Calculated properties

According to r²SCAN+rVV10 with HSE06 band edges, Rh incorporated on the Al sublattice in ordered In0.75Al0.25As [No. 215] (ordered phase of the alloy) (remark: spin-orbit coupling matters here, and is left out; less sure for a partly filled d or f shell; a charge may not be stable) has a transition level above valence band (+2/+1) of 0.23 eV and a transition level below conduction band (+2/+1) of 0.81 eV.
According to ωB97X-D3(BJ), the transition state of the gas-phase reaction HfCp2Cl2 + Si(NH2)4 → Hf(NH2)CpCl2 + Si(NH2)3(cyclo[CHCHCHCHCH]) (singlet path; second reactant: a molecular model of an amino group; surface modeled: silicon nitride) (remark: another of the model's groups binds in the highest saddle, which may lie too low) has a Si-C distance (forming bond) of 2.43 Å and a Si-C Mayer bond order (forming bond) of 0.37.
At the G0W0@ωB97X-D3(BJ)//ωB97X-D3(BJ) level, gaseous Co(CO)2(NO)(SMe2) (name: dicarbonyl(dimethyl sulfide)(nitrosyl)cobalt) (remark: not checked against measurements; spin-contaminated) shows a binding energy of occupied level 19 (counted from the highest, with levels of like energy grouped) of 15.2 eV, a binding energy of occupied level 20 (counted from the highest, with levels of like energy grouped) of 15.4 eV, a binding energy of occupied level 21 (counted from the highest, with levels of like energy grouped) of 15.4 eV, a binding energy of occupied level 22 (counted from the highest, with levels of like energy grouped) of 15.4 eV, a binding energy of occupied level 23 (counted from the highest, with levels of like energy grouped) of 15.7 eV and a binding energy of occupied level 24 (counted from the highest, with levels of like energy grouped) of 15.9 eV.
At the r²SCAN+rVV10 level, polar orthorhombic (Pca21) ZrO2 ((101) film at +1% biaxial strain, uniform polarization reversal with the polar and spacer layers swapping roles) (remark: another path to the same state is lower) shows a volume per cation site (at the transition state) of 36.06 Å³ and a calculated band gap (at the transition state) of 4.93 eV.
At the r²SCAN+rVV10 on r²SCAN geometries level, an extra Mo atom in amorphous Ta3N5 (charge +4, Fermi level at mid-gap, mean over cells' lowest sites) (remark: not checked against measurements; a learned potential made the glass) shows a solution energy (against bulk Mo) of -2.41 eV and a solution energy (against a free Mo atom) of -8.39 eV.
At the DFT-HSE06 level, C incorporated on the O sublattice in B1 magnesia (spin state with total moment 1 μB for defect charge +3 and 2 μB for defect charge +2, metastable form of the defect at charge +3) (remark: it has rearranged away from the named sites; one charge is never the lowest (negative U)) shows a mass-weighted displacement ΔQ between the charge states (+3/+2) of 5.60 amu^½ Å and a largest displacement of an atom between the charge states (+3/+2) of 1.05 Å.
According to r²SCAN+rVV10, a surface O atom (bonded to 3 Zn, and to Hf of the adsorbate; 1.6 Å below the adsorbate-free surface's top heavy atom) beside the adsorbed product of the step Hf(NMe2)3* → Hf(NMe2)2* + NMe2* (earlier: Hf(NMe2)4 dissociates at its bond to NMe2) on bare amorphous InGaZnO4 (coverage 0.86 per nm²) (remark: one small patch, and a learned potential made the glass; the product may have lower forms) has a shortest bond length O-Zn of 1.91 Å, a longest bond length O-Zn of 2.00 Å and a bond length O-Hf (to the adsorbate) of 2.23 Å.
At the r²SCAN+rVV10 with HSE06 band edges level, a H interstitial defect in α-arsenic(III) telluride [No. 12] (remark: a lower state may be missing; unreliable, as a larger cell changes the relaxation energy greatly; this method missed its lab check on levels) shows a relaxation energy (electron capture at charge 0) of 0.13 eV.
According to DFT-r2SCAN, the Ag_Cu–P_Cu defect pair in Cu (copper) [No. 225] (supercell size: 108 sites) (remark: this method missed its lab check on indium's pairs in Cu and Ag) has a binding energy (of the most stable configuration found, positive if they attract) of 0.007 eV.
At the ωB97M-V/SMD//B3LYP-D4 level, Si-Cl bond cleavage in Si(SiH3)3-Cl (cluster model of halogen-etched Si) by aqueous HF2⁻ (associative pathway, 6 additional explicit waters, etchant concentration 1 mol/L) (remark: this method missed its lab check) shows an electronic energy of the reactant complex relative to the separated reactants of -39.0 kJ/mol, an electronic energy of the intermediate relative to the separated reactants (adduct) of -62.5 kJ/mol and an electronic energy of the product complex relative to the separated reactants of -79.8 kJ/mol.
At the DFT (LDA) level, Al,Ti-codoped polar orthorhombic (Pca2_1) Hf0.5Zr0.5O2 with Al on 6.25% and Ti on 3.12% of the cation sites and compensating vacancies on 1.56% of the O sites (fully relaxed Zr15Hf14Al2TiO63 supercell, one special quasi-random structure) (remark: not checked against measurements) shows a mean optical permittivity of 5.28.
At the r²SCAN+rVV10 level, a Cl atom (bonded to Zn of the surface; accepting 2 H bonds from O) of reacted MoO2Cl2 (split into ClHMoO3 (with OH from the slab, with no bond to the surface) and Cl (on Zn)) on hydroxylated wurtzite ZnO(10-10), with 3.0 terminal OH, 3.0 bridging OH and 3.0 H2O per nm² (coverage 0.75 per nm²) (remark: other products may be lower) shows a bond length Cl-Zn (to the surface) of 2.25 Å, a shortest hydrogen-bond length from H to its acceptor (accepted from O) of 2.31 Å and a height above the adsorbate-free surface's top heavy atom of 0.5 Å.